First-principles data

We ran ωB97M-V//ωB97X-D3(BJ) on gaseous Mo(HCOO)(acac)2(OH) (acac: acetylacetonate) and found that its ground-state spin multiplicity is 3.

We ran ωB97M-V//ωB97X-D3(BJ) on gaseous RhCl3F3 (remark: a ground state's spin is unsure; a species has a lower, rearranged form) and found that its ground-state spin multiplicity is 4.

When gaseous RhO(C2H4)2(acac) (acac: acetylacetonate) is calculated with ωB97M-V//ωB97X-D3(BJ), the ground-state spin multiplicity is 3.